Within rev-vdW-DF2, cleavage of chlorine from surface-bound AlCl₄, with AlCl₃ and Cl both staying adsorbed, on Al₃Ti(110) terminated by aluminum is found to have a Al-Cl distance in the transition state (breaking bond) of 2.78 Å, a magnitude of the transition state's imaginary frequency (rigid slab) of 57 cm-1, a net Bader charge on the adsorbate in the transition state of -2.12 e and a zero-point correction to the forward barrier of 0.00 eV.
the reaction Al(CH3)ClF* → Al(CH3)F* + Cl* on Al/Rh-terminated RhAl(110) was studied in rev-vdW-DF2, where its Al-Cl distance in the transition state (breaking bond) equals 2.53 Å, its magnitude of the transition state's imaginary frequency (rigid slab) equals 23 cm-1, its net Bader charge on the adsorbate in the transition state equals -0.27 e and its zero-point correction to the forward barrier equals -0.01 eV.
Within rev-vdW-DF2, the reaction Al(CH3CH(CH2)CH3)Cl* → Al(CH3CH(CH2)CH3)* + Cl* on Al-terminated θ-CuAl2(001) is found to have a Al-Cl distance in the transition state (breaking bond) of 3.06 Å, a magnitude of the transition state's imaginary frequency (rigid slab) of 81 cm-1 and a zero-point correction to the forward barrier of -0.02 eV.
Cl loss from adsorbed Al(CH<sub>3</sub>)<sub>2</sub>Cl to give Al(CH<sub>3</sub>)<sub>2</sub>* and Cl* on Al/Ni-terminated NiAl(110) with 12.8 atoms/nm² of predeposited Al (surface cell area 0.94 nm²) was studied in rev-vdW-DF2 (remark: further bonds break past the saddle), where its Al-Cl distance in the transition state (breaking bond) equals 3.33 Å, its magnitude of the transition state's imaginary frequency (rigid slab) equals 87 cm-1, its net Bader charge on the adsorbate in the transition state equals -1.21 e and its zero-point correction to the forward barrier equals -0.02 eV.
the reaction AlCpCl* → Al(Cp)* + Cl* on Al/Ir-terminated IrAl(110) was studied in rev-vdW-DF2, where its Al-Cl distance in the transition state (breaking bond) equals 2.77 Å, its magnitude of the transition state's imaginary frequency (rigid slab) equals 64 cm-1, its net Bader charge on the adsorbate in the transition state equals 0.45 e and its zero-point correction to the forward barrier equals 0.01 eV.
Within rev-vdW-DF2, the reaction Al(CH3)ClF* → Al(CH3)F* + Cl* on Al-terminated Al3Ta(110) is found to have a Al-Cl distance in the transition state (breaking bond) of 3.26 Å, a magnitude of the transition state's imaginary frequency (rigid slab) of 39 cm-1, a net Bader charge on the adsorbate in the transition state of -1.10 e and a zero-point correction to the forward barrier of 0.00 eV.
the dissociation step Al(N(CH<sub>3</sub>)<sub>2</sub>)3Cl(ad) → Al(N(CH<sub>3</sub>)<sub>2</sub>)3(ad) + Cl(ad) on the Al/Co-terminated CoAl(110) slab was studied in rev-vdW-DF2, where its Al-Cl distance in the transition state (breaking bond) equals 2.44 Å, its magnitude of the transition state's imaginary frequency (rigid slab) equals 6 cm-1, its net Bader charge on the adsorbate in the transition state equals -0.59 e and its zero-point correction to the forward barrier equals -0.05 eV.
Within rev-vdW-DF2, the decomposition of adsorbed Al(CH<sub>3</sub>CH(CH<sub>2</sub>)CH<sub>3</sub>)2Cl to adsorbed Al(CH<sub>3</sub>CH(CH<sub>2</sub>)CH<sub>3</sub>)2 and adsorbed Cl on γ-TiAl(110) with Al termination is found to have a Al-Cl distance in the transition state (breaking bond) of 3.25 Å, a magnitude of the transition state's imaginary frequency (rigid slab) of 44 cm-1, a net Bader charge on the adsorbate in the transition state of -1.30 e and a zero-point correction to the forward barrier of 0.00 eV.
*Al(CH<sub>3</sub>)Cl → *Al(CH<sub>3</sub>) + *Cl over Cu(111) was studied in rev-vdW-DF2 (remark: the saddle has no imaginary mode on a rigid slab), where its Al-Cl distance in the transition state (breaking bond) equals 3.06 Å, its net Bader charge on the adsorbate in the transition state equals 0.44 e and its zero-point correction to the forward barrier equals -0.01 eV.
Within rev-vdW-DF2, the reaction Al(CH3)ClF* → Al(CH3)F* + Cl* on Al-terminated RuAl(100) is found to have a Al-Cl distance in the transition state (breaking bond) of 3.80 Å, a magnitude of the transition state's imaginary frequency (rigid slab) of 17 cm-1, a net Bader charge on the adsorbate in the transition state of -0.52 e and a zero-point correction to the forward barrier of -0.02 eV.
Within rev-vdW-DF2, Al–Cl bond cleavage in adsorbed AlCl on Rh(111), leaving Al* and Cl* is found to have a Al-Cl distance in the transition state (breaking bond) of 2.71 Å, a magnitude of the transition state's imaginary frequency (rigid slab) of 74 cm-1, a net Bader charge on the adsorbate in the transition state of 0.76 e and a zero-point correction to the forward barrier of -0.02 eV.
the reaction Al(CH3)2Cl* → Al(CH3)2* + Cl* on W(110) was studied in rev-vdW-DF2 (remark: it probably has a faster way to split), where its Al-Cl distance in the transition state (breaking bond) equals 2.73 Å, its magnitude of the transition state's imaginary frequency (rigid slab) equals 40 cm-1, its net Bader charge on the adsorbate in the transition state equals -0.10 e and its zero-point correction to the forward barrier equals -0.01 eV.
the step AlCl(ad) + H(ad) → HCl(ad) + Al(ad) on the Mo (110) facet was studied in rev-vdW-DF2 (remark: a lower path, on which other bonds change too, may exist; a much lower path may exist), where its Al-Cl distance in the transition state (breaking bond) equals 2.26 Å, its Cl-H distance in the transition state (forming bond) equals 2.03 Å, its magnitude of the transition state's imaginary frequency (rigid slab) equals 517 cm-1, its net Bader charge on the adsorbate in the transition state equals 0.21 e and its zero-point correction to the forward barrier equals -0.16 eV.
Within rev-vdW-DF2, Al(CH<sub>3</sub>CH(CH<sub>2</sub>)CH<sub>3</sub>)Cl<sub>2</sub>* → Al(CH<sub>3</sub>CH(CH<sub>2</sub>)CH<sub>3</sub>)Cl* + Cl* on the Al/Sc-terminated Al<sub>3</sub>Sc(111) surface is found to have a Al-Cl distance in the transition state (breaking bond) of 3.15 Å, a magnitude of the transition state's imaginary frequency (rigid slab) of 40 cm-1, a net Bader charge on the adsorbate in the transition state of -1.04 e and a zero-point correction to the forward barrier of -0.01 eV.